Calculated properties

Compound; Functional; Remark; Result
a-Ta2O5-Al2O3-HfO2 (25 mol% Al2O3 and 14.8 mol% HfO2, balance Ta2O5); r2SCAN+rVV10; a learned potential made the glass; "density 6.783 g/cm³; Young's modulus 101 GPa; mean coordination of the cations 5.41; mean bond length 1.937 Å; formation energy -3.11 eV/atom"
a-Ge0.5Si0.5O2; r2SCAN+rVV10; a learned potential made the glass; "density 2.931 g/cm³; Young's modulus 55.8 GPa; mean coordination of the cations 4.02; mean bond length 1.685 Å; formation energy -2.34 eV/atom"
a-Al0.56Hf0.44OxNy (N/(N+O) = 0.13); r2SCAN with HSE06's shift; a learned potential made the glass; "theoretical Tauc gap 4.45 eV; refractive index at 633 nm 1.983"
a-Al0.54Hf0.46OxNy (N/(N+O) = 0.25); r2SCAN with HSE06's shift; a learned potential made the glass; "theoretical Tauc gap 4.34 eV; refractive index at 633 nm 2.041"
a-SnO2-Ga2O3-ZnO (29.9 mol% ZnO and 19.8 mol% Ga2O3, balance SnO2); r2SCAN+rVV10; a learned potential made the glass; "density 6.058 g/cm³; Young's modulus 125 GPa; mean coordination of the cations 5.14; mean bond length 2.000 Å; formation energy -1.80 eV/atom"
a-Al0.39Ca0.37Si0.24OxNy (N/(N+O) = 0.17); DFT (r2SCAN); a learned potential made the glass; static dielectric constant 9.71
a-Ge0.25Sb0.25Te0.5; r2SCAN with HSE06's shift; "a learned potential made the glass; this method failed a lab check: Tauc gap, between like materials"; theoretical Tauc gap 0.481 eV
amorphous Al50Ba50 oxide; DFT (r2SCAN); a learned potential made the glass; static dielectric constant 12.1
a-Ta2O5-TiO2-Bi2O3 (39.7 mol% Ta2O5 and 7.4 mol% Bi2O3, balance TiO2); DFT (r2SCAN); a learned potential made the glass; static dielectric constant 25.8
a-Ge5S71Se19Te5; r2SCAN with HSE06's shift; "a learned potential made the glass; this method failed a lab check: Tauc gap, between like materials"; theoretical Tauc gap 1.98 eV
a-Sb0.25S0.75; r2SCAN+rVV10; a learned potential made the glass; "density 3.344 g/cm³; Young's modulus 16.5 GPa; mean bond length 2.364 Å; formation energy -0.0708 eV/atom"
a-La0.78Hf0.11Mg0.11O1.5; DFT (r2SCAN); a learned potential made the glass; static dielectric constant 25.1
a-Si0.45C0.23H0.21N0.11 (density 2.408 g/cm³); DFT (r2SCAN); a learned potential made the glass; static dielectric constant 9.51
a-As44Ge25Se31; r2SCAN with HSE06's shift; a learned potential made the glass; refractive index at 1550 nm 3.473
amorphous BaO/B2O3/Y2O3-doped SiO2 (9.9 mol% BaO, 7.2 mol% B2O3 and 3.3 mol% Y2O3); r2SCAN with HSE06's shift; a learned potential made the glass; "theoretical Tauc gap 6.68 eV; refractive index at 633 nm 1.544"
a-Ta2O5-HfO2-TiO2-GeO2 (24.9 mol% TiO2, 23.7 mol% GeO2 and 18.3 mol% Ta2O5, balance HfO2); r2SCAN+rVV10; a learned potential made the glass; "density 6.602 g/cm³; Young's modulus 93.7 GPa; mean coordination of the cations 5.53; mean bond length 1.966 Å; formation energy -3.01 eV/atom"
a-SnO2-In2O3-ZnO-WO3 (28.6 mol% ZnO, 19 mol% In2O3 and 9.5 mol% WO3, balance SnO2); DFT (r2SCAN); a learned potential made the glass; static dielectric constant 16.4
a-ZrO2-La2O3-SiO2-TiO2 (16.1 mol% SiO2, 14.9 mol% La2O3 and 13.8 mol% TiO2, balance ZrO2); DFT (r2SCAN); a learned potential made the glass; static dielectric constant 20.2
a-Al2O3-La2O3-HfO2-SiO2 (30.5 mol% Al2O3, 25.8 mol% La2O3 and 10.9 mol% SiO2, balance HfO2); DFT (r2SCAN); a learned potential made the glass; static dielectric constant 17.1
amorphous Al2O3/La2O3-doped HfO2 (14.1 mol% Al2O3 and 3.5 mol% La2O3); DFT (r2SCAN); a learned potential made the glass; static dielectric constant 17.0
a-Al0.74Sc0.19Zr0.07OxNy (N/(N+O) = 0.38); r2SCAN+rVV10; a learned potential made the glass; "density 3.476 g/cm³; Young's modulus 165 GPa; mean coordination of the cations 4.59; mean bond length 1.933 Å; formation energy -2.58 eV/atom"
a-Si0.53B0.47OxNy (N/(N+O) = 0.25); DFT (r2SCAN); a learned potential made the glass; static dielectric constant 4.39
a-S28Sb23Se49; r2SCAN+rVV10; a learned potential made the glass; "density 4.346 g/cm³; Young's modulus 16.8 GPa; mean bond length 2.483 Å; formation energy -0.0450 eV/atom"
a-Hf0.59Ti0.41O2; r2SCAN+rVV10; a learned potential made the glass; "density 7.322 g/cm³; Young's modulus 141 GPa; mean coordination of the cations 6.13; mean bond length 2.041 Å; formation energy -3.55 eV/atom"